Calculated properties

[r²SCAN] AgCo4Ni3 (P3m1): formation enthalpy = 0.13 eV/atom
[LDA] NiIn4Ag (P4/mmm) (remark: doubtful: it includes the strain energy of another functional's geometry): formation enthalpy = 0.04 eV/atom
[PET-OMat-S (machine-learned potential)] Ga4PAsSb2 (Cm): formation enthalpy = -0.21 eV/atom
[MACE-MPA-0 (machine-learned potential)] SrTaSbO6 (P312): formation enthalpy = -2.62 eV/atom
[OFR2] TaMo2Se6 (Cm) (remark: doubtful: it includes the strain energy of another functional's geometry): formation enthalpy = -0.78 eV/atom
[r²SCAN] In5As2Sb3 (R3m): formation enthalpy = -0.28 eV/atom
[r²SCAN] Hg6S3Se2Te (R3m): formation enthalpy = -0.19 eV/atom
[r²SCAN] Cu7Ru (Fm-3m) (remark: doubtful: it includes the strain energy of another functional's geometry): formation enthalpy = 0.15 eV/atom
[HSE] BaPbHf2O6 (Fm-3m): formation enthalpy = -2.99 eV/atom
[SevenNet-l3i5 (machine-learned potential)] Ba2SrTi3O9 (Cm): formation enthalpy = -3.11 eV/atom
[MACE-MPA-0 (machine-learned potential)] Ti2Rh2In (P4/mbm): formation enthalpy = -0.66 eV/atom
[LDA] Pb2Cd3SnS6 (P3m1): formation enthalpy = -0.59 eV/atom
[HSE] Zr6FeCd5 (Immm) (remark: doubtful: it includes the strain energy of another functional's geometry): formation enthalpy = 0.02 eV/atom
[GGA-PBEsol] Cd2AlIn3O8 (R-3m): formation enthalpy = -1.73 eV/atom
[MACE-MPA-0 (machine-learned potential)] AuAgNi2In (R3m): formation enthalpy = 0.22 eV/atom
[LDA] Li4IrO4 (I4/m) (remark: not the ground state; doubtful: it includes the strain energy of another functional's geometry): formation enthalpy = -1.71 eV/atom